## HfRhIrGa in I-4m2, tetragonal
r2SCAN results
hafnium 5d occupation number per atom: 2.9
E<sub>F</sub>-referenced center of mass of the occupied Hf 5d partial DOS: -3.53 eV
rhodium 4d occupation number per atom: 8.3
E<sub>F</sub>-referenced center of mass of the occupied Rh 4d partial DOS: -3.01 eV
iridium 5d occupation number per atom: 8.0
E<sub>F</sub>-referenced center of mass of the occupied Ir 5d partial DOS: -3.24 eV

## Hf<sub>3</sub>Pd<sub>3</sub>Sb<sub>4</sub> in I-43d, cubic
r2SCAN results
hafnium 5d occupation number per atom: 2.9
hafnium 5d band centre (filled states only, valence band top at zero): -2.31 eV
palladium 4d occupation number per atom: 9.2
palladium 4d band centre (filled states only, valence band top at zero): -3.92 eV
antimony 5s occupation number per atom: 1.6
antimony 5s band centre (filled states only, valence band top at zero): -9.47 eV

## Li<sub>2</sub>ScInCl<sub>6</sub> in R-3, rhombohedral
r2SCAN+rVV10 results
scandium 3d occupation number per atom: 1.5
indium 5s occupation number per atom: 1.9
indium 5s band centre (filled states only, valence band top at zero): -1.76 eV
indium 5p occupation number per atom: 0.6
chlorine 3p occupation number per atom: 5.6
chlorine 3p band centre (filled states only, valence band top at zero): -2.61 eV

## K<sub>2</sub>LaBiTe<sub>4</sub> in P2/m, monoclinic
r2SCAN+rVV10 results
potassium 3p occupation number per atom: 6.0
potassium 3p band centre (filled states only, valence band top at zero): -13.43 eV
lanthanum 5d occupation number per atom: 1.8
lanthanum 4f occupation number per atom: 0.2
lanthanum 4f band centre (filled states only, valence band top at zero): -0.58 eV
bismuth 6s occupation number per atom: 2.0

## Hf<sub>4</sub>Ta<sub>2</sub>Zn<sub>3</sub>C<sub>3</sub> in C2/c, monoclinic
r2SCAN results
hafnium 5d occupation number per atom: 3.1
E<sub>F</sub>-referenced center of mass of the occupied Hf 5d partial DOS: -2.77 eV
tantalum 5d occupation number per atom: 4.0
E<sub>F</sub>-referenced center of mass of the occupied Ta 5d partial DOS: -2.92 eV
zinc 3d occupation number per atom: 9.9
E<sub>F</sub>-referenced center of mass of the occupied Zn 3d partial DOS: -7.03 eV

## CaCu<sub>4</sub>Zn<sub>8</sub> in I4/mmm, tetragonal
r2SCAN results
copper 3d occupation number per atom: 9.8
E<sub>F</sub>-referenced center of mass of the occupied Cu 3d partial DOS: -3.40 eV
zinc 3d occupation number per atom: 10
E<sub>F</sub>-referenced center of mass of the occupied Zn 3d partial DOS: -7.61 eV

## V<sub>2</sub>CAs MAX phase
r2SCAN results
arsenic 4p occupation number per atom: 3.6
E<sub>F</sub>-referenced center of mass of the occupied As 4p partial DOS: -4.30 eV

## C14H17N3S in P-1
r2SCAN+rVV10 results
sulfur 3p occupation number per atom: 4.4
sulfur 3p band centre (filled states only, valence band top at zero): -1.57 eV

## Sr2Pt4Zn3Ge in P-4m2
r2SCAN results
germanium 4p occupation number per atom: 3.1
E<sub>F</sub>-referenced center of mass of the occupied Ge 4p partial DOS: -3.69 eV

## Ba<sub>2</sub>CaCeGd<sub>2</sub>Cu<sub>2</sub>Ti<sub>2</sub>O<sub>14</sub> in P4mm, tetragonal
r2SCAN+U results
barium 5p occupation number per atom: 5.9
barium 5p band centre (filled states only, valence band top at zero): -11.51 eV
cerium 5d occupation number per atom: 1.4
cerium 5d band centre (filled states only, valence band top at zero): -3.81 eV
cerium 4f occupation number per atom: 0.9
cerium 4f band centre (filled states only, valence band top at zero): -2.27 eV

## Li<sub>3</sub>TlIn<sub>2</sub>O<sub>6</sub> in C2/m, monoclinic
r2SCAN results
thallium 6s occupation number per atom: 0.8
thallium 6s band centre (filled states only, valence band top at zero): -5.14 eV
thallium 6p occupation number per atom: 0.8
thallium 6p band centre (filled states only, valence band top at zero): -2.70 eV
indium 5s occupation number per atom: 0.6
indium 5s band centre (filled states only, valence band top at zero): -4.32 eV

## Y<sub>3</sub>ScAs<sub>4</sub> in P2/c, monoclinic
r2SCAN results
yttrium 4d occupation number per atom: 1.9
scandium 3d occupation number per atom: 1.7
E<sub>F</sub>-referenced center of mass of the occupied Sc 3d partial DOS: -2.23 eV
arsenic 4s occupation number per atom: 1.5
E<sub>F</sub>-referenced center of mass of the occupied As 4s partial DOS: -10.43 eV
arsenic 4p occupation number per atom: 4.0

## Y<sub>3</sub>Si<sub>3</sub>O<sub>10</sub>F in P2<sub>1</sub>/c, monoclinic
r2SCAN results
fluorine 2p occupation number per atom: 5.6
fluorine 2p band centre (filled states only, valence band top at zero): -3.73 eV

## BaIr2As2 in C2/c
r2SCAN results
barium 5p occupation number per atom: 6.0
E<sub>F</sub>-referenced center of mass of the occupied Ba 5p partial DOS: -13.88 eV
iridium 5d occupation number per atom: 8.1
E<sub>F</sub>-referenced center of mass of the occupied Ir 5d partial DOS: -3.18 eV
arsenic 4s occupation number per atom: 1.7
E<sub>F</sub>-referenced center of mass of the occupied As 4s partial DOS: -12.19 eV

## Sc3Rh2In4 in P-6
r2SCAN results
scandium 3d occupation number per atom: 1.8
E<sub>F</sub>-referenced center of mass of the occupied Sc 3d partial DOS: -1.88 eV
rhodium 4d occupation number per atom: 8.4
E<sub>F</sub>-referenced center of mass of the occupied Rh 4d partial DOS: -2.44 eV
indium 5s occupation number per atom: 1.1
E<sub>F</sub>-referenced center of mass of the occupied In 5s partial DOS: -6.03 eV

## BaRh6Ga12 in R-3m
r2SCAN results
gallium 4p occupation number per atom: 2.0
E<sub>F</sub>-referenced center of mass of the occupied Ga 4p partial DOS: -3.60 eV